Calculated properties

| Crystal | Symmetry | Case | Functional | Remark | Substitution energy [eV] |
|---|---|---|---|---|---|
| Ba<sub>2</sub>RuZnN | P4/mmm, tetragonal | F dopant on a N site (F<sub>N</sub>), 1 in 6 | SevenNet-l3i5 (machine-learned potential) | - | -2.30 |
| Bi<sub>2</sub>Se<sub>3</sub>O<sub>10</sub> | C2/c, monoclinic | As dopant on an O site (As<sub>O</sub>) (site 4 of 5), 1 in 20 | DFT-HSE06 | - | 3.90 |
| ScHfZr2N | P2/m | Bi substituting for Sc, 1 in 6 | rev-vdW-DF2 | doubtful: it includes the strain energy of another functional's geometry | 0.12 |
| Hf<sub>2</sub>ZrS<sub>4</sub>Se<sub>2</sub> | P3m1, trigonal | As dopant on a Se site (As<sub>Se</sub>) (next to 3 Hf), 1 in 8 | r2SCAN+D3(BJ) | - | 2.46 |